First-principles data

We ran HSE06 on KAuP2 (space group C2/c) and found that its calculated minimum vertical gap between the valence and conduction bands is 1.55 eV, its calculated band gap with SOC is 0.90 eV and its calculated direct band gap with SOC is 1.58 eV.

When Rb2LaPaSe4 (space group P2/m) is calculated with r2SCAN+rVV10, the volume is 32.4 A^3/atom.

We ran r2SCAN+rVV10 on SrAgTaS4 (space group P21/m) and found that its DOS effective mass md* of the conduction band is 3.0 m0, its effective density of states in the conduction band at room temperature is 1.3e+20 cm^-3, its ΔE to next CB is 0.14 eV, its mh* is 1.8 m0, its m*_DOS,h is 2.3 m0 and its effective density of states for holes at room temperature is 8.8e+19 cm^-3.

When ScMo13P9 (space group P-6m2) is calculated with r2SCAN, the interband ε2 at 3 eV is 17 and the interband ε2 at 5 eV is 12.

We ran r2SCAN on Mn5Ir (space group Cmmm) and found that its average net Bader charge per Mn atom is 0.32 e and its average net Bader charge per Ir atom is -1.59 e.

When Y2ScGa (space group P4/mmm) is calculated with r2SCAN, the average spin moment per Sc atom including induced moments is 2.12 μB.

We ran HSE06 on MgMoF6 (space group P-31c) and found that its calculated bandgap energy is 2.35 eV.

When LiBrO3 (space group P21) is calculated with r2SCAN+rVV10 shifted to the HSE06 gap, the direct absorption edge (α = 1 μm⁻¹) is 6.60 eV, the calculated absorption edge offset above Eg is 0.15 eV, the direct absorption edge (α = 10 μm⁻¹) is 6.66 eV, the α at 589 nm (direct transitions only) is 0.00 per μm and the maximum theoretical PV efficiency for a 0.5-micrometer-thick absorber (direct absorption only) is 0.0 %.

When Ti5Ta2Co2Zn (space group P4/mbm) is calculated with r2SCAN, the average interband ε₂ between 800 and 2500 nm is 41.

When Zr4SnN3 (space group P63/mmc) is calculated with r2SCAN, the CIE L* is 86, the a* (CIELAB colour) is -6, the color parameter b* is 9 and the C*ab is 11.

We ran r2SCAN+rVV10 on Rb3ScCr2Se6 (space group C2/m) and found that its electric field gradient Vzz at Sc is 1.05 ×10²¹ V/m², its EFG asymmetry (Sc) is 0.15, its magnitude of e²qQ/h at the Sc site is 5.60 MHz, its highest ν_NQR(Sc) is 1.20 MHz, its electric field gradient Vzz at Cr is 0.156 ×10²¹ V/m² and its EFG asymmetry (Cr) is 0.41.

When KH2PO4 (space group I-42d) is calculated with r2SCAN, the K 3p orbital occupancy per atom is 6.0, the band center ε_3p − E_VBM of occupied K states is -10.52 eV, the H 1s orbital occupancy per atom is 0.4, the band center ε_1s − E_VBM of occupied H states is -7.02 eV, the P 3p orbital occupancy per atom is 1.1 and the band center ε_3p − E_VBM of occupied P states is -4.68 eV.